Simulation summary

- O7Pd2Sc2 (space group Fd-3m): HSE06 hybrid DFT ε_inf 7.21, optical refractive index 2.68, birefringence 0.000, R (below Eg) 0.209, electronic dipole polarizability 19.0 Å³ per formula unit
- BK3S3 (space group P21/c): r²SCAN and r²SCAN+rVV10 ε_inf 3.27, lattice contribution to the permittivity ε_latt 4.15, optical refractive index 1.81, birefringence 0.095, R (below Eg) 0.083, electronic dipole polarizability 18.2 Å³ per formula unit
- SrGaSbO (space group P63mc): r2SCAN meta-GGA ε_inf 8.09, lattice contribution to the permittivity ε_latt 5.24, optical refractive index 2.84, birefringence 0.831, R (below Eg) 0.230, electronic dipole polarizability 15.9 Å³ per formula unit
- PbCl2-type S2Th (space group Pnma): HSE06 hybrid DFT ε_inf 7.90, optical refractive index 2.81, birefringence 0.009, R (below Eg) 0.226, electronic dipole polarizability 11.3 Å³ per formula unit
- Ca2CrO7P (space group Cm): HSE06 hybrid DFT ε_inf 3.04, optical refractive index 1.74, birefringence 0.042, R (below Eg) 0.073, electronic dipole polarizability 14.7 Å³ per formula unit
- MoNa2O6Se (space group P213): HSE06 hybrid DFT ε_inf 2.99, optical refractive index 1.73, birefringence 0.000, R (below Eg) 0.071, electronic dipole polarizability 13.8 Å³ per formula unit
- BiLaO6Sn (space group P-31c): HSE06 hybrid DFT ε_inf 3.89, optical refractive index 1.97, birefringence 0.132, R (below Eg) 0.107, electronic dipole polarizability 15.8 Å³ per formula unit
- AgBaPS4 (space group I-4): r²SCAN and r²SCAN+rVV10 (remark: has imaginary modes) ε_inf 4.60, optical refractive index 2.14, birefringence 0.213, R (below Eg) 0.133, electronic dipole polarizability 25.6 Å³ per formula unit, ωLO,max 564 cm⁻¹
- Ba3Cu2O10PtY2 (space group C2/m): HSE06 hybrid DFT ε_inf 4.33, optical refractive index 2.08, birefringence 0.154, R (below Eg) 0.123, electronic dipole polarizability 32.5 Å³ per formula unit
- kurgantaite (SrCaB5O9Cl·H2O): r2SCAN meta-GGA ε_inf 2.76, lattice contribution to the permittivity ε_latt 7.81, optical refractive index 1.66, birefringence 0.031, R (below Eg) 0.062, electronic dipole polarizability 18.4 Å³ per formula unit
- GeI3Tl (space group Pnma): HSE06 hybrid DFT ε_inf 6.98, optical refractive index 2.64, birefringence 0.135, R (below Eg) 0.203, electronic dipole polarizability 28.5 Å³ per formula unit
- Ca7Cl2H12 (space group P-6): HSE06 hybrid DFT ε_inf 3.86, optical refractive index 1.97, birefringence 0.022, R (below Eg) 0.106, electronic dipole polarizability 32.0 Å³ per formula unit
- GdMoO4F (space group P21/c): r²SCAN and HSE06 ε_inf 3.37, lattice contribution to the permittivity ε_latt 6.84, optical refractive index 1.84, birefringence 0.045, R (below Eg) 0.087, electronic dipole polarizability 10.7 Å³ per formula unit
- AsCrO4 (space group Imma): HSE06 hybrid DFT ε_inf 3.41, optical refractive index 1.85, birefringence 0.099, R (below Eg) 0.089, electronic dipole polarizability 8.16 Å³ per formula unit
- FePSe (space group P21/c): r2SCAN meta-GGA ε_inf 22.1, lattice contribution to the permittivity ε_latt 10.3, optical refractive index 4.70, birefringence 0.126, R (below Eg) 0.421, electronic dipole polarizability 9.05 Å³ per formula unit
- double perovskite Ba2MnMoO6 (space group Fm-3m): r²SCAN+U and HSE06 ε_inf 4.71, lattice contribution to the permittivity ε_latt 35.3, optical refractive index 2.17, birefringence 0.000, R (below Eg) 0.136, electronic dipole polarizability 18.2 Å³ per formula unit
- Mo2O7Zn (space group P21): HSE06 hybrid DFT ε_inf 3.37, optical refractive index 1.84, birefringence 0.074, R (below Eg) 0.087, electronic dipole polarizability 15.8 Å³ per formula unit
- CaNbO4 (space group P-1): HSE06 hybrid DFT ε_inf 3.53, optical refractive index 1.88, birefringence 0.207, R (below Eg) 0.093, electronic dipole polarizability 9.25 Å³ per formula unit
- SrSiF6 (space group R-3m): r2SCAN meta-GGA (remark: has imaginary modes) ε_inf 2.12, lattice contribution to the permittivity ε_latt 6.38, optical refractive index 1.46, birefringence 0.023, R (below Eg) 0.034, electronic dipole polarizability 6.04 Å³ per formula unit
- Sc2Se2Te (space group Immm): HSE06 hybrid DFT ε_inf 8.68, optical refractive index 2.95, birefringence 0.283, R (below Eg) 0.243, electronic dipole polarizability 22.8 Å³ per formula unit
- BaMn2O8V2 (space group I41/acd): r²SCAN+U and HSE06 ε_inf 4.19, optical refractive index 2.05, birefringence 0.034, R (below Eg) 0.118, electronic dipole polarizability 21.2 Å³ per formula unit, ωLO,max 894 cm⁻¹
- Ba4La2RuSbO12 (space group C2/m): r²SCAN and HSE06 ε_inf 4.37, lattice contribution to the permittivity ε_latt 20.8, optical refractive index 2.09, birefringence 0.021, R (below Eg) 0.124, electronic dipole polarizability 40.2 Å³ per formula unit
- γ-CuMoO4 (space group P-1): HSE06 hybrid DFT ε_inf 4.41, optical refractive index 2.10, birefringence 0.315, R (below Eg) 0.126, electronic dipole polarizability 9.71 Å³ per formula unit
- Fe2Ge3Mn3O12 garnet: r²SCAN+U and HSE06 ε_inf 4.09, lattice contribution to the permittivity ε_latt 15.3, optical refractive index 2.02, birefringence 0.000, R (below Eg) 0.114, electronic dipole polarizability 26.8 Å³ per formula unit; vs expt.: refractive index 2.044 (at 589 nm)